Simulation summary

Calculations on cubic MnCo7Si16 (Fm-3m, #225) (spin-unpolarized) with r2SCAN yield a ΔH_f of -0.33 eV/atom.
Calculations on cubic ZrGeO4 (F-43m, #216) with r2SCAN yield a ΔH_f of -2.56 eV/atom.
With r2SCAN, we obtain for orthorhombic TaCoB2 (Pnma, #62) a ΔH_f of -0.61 eV/atom.
Calculations on ZrTi7V16O56 (R-3) with r2SCAN yield a ΔH_f of -2.77 eV/atom.
Calculations on monoclinic Gd3BiO3 (C2/m, #12) with r²SCAN+rVV10 yield a ΔH_f of -3.01 eV/atom.
Calculations on monoclinic Pd48BP15 (Cm, #8) with r2SCAN yield a ΔH_f of -0.50 eV/atom.
Calculations on tetragonal ordered HgSn0.5Ge0.5As2 (I-4, #82) with r²SCAN+rVV10 yield a ΔH_f of -0.01 eV/atom.
Calculations on Bi2InS4 (Pbam) with r²SCAN+rVV10 yield a ΔH_f of -0.44 eV/atom.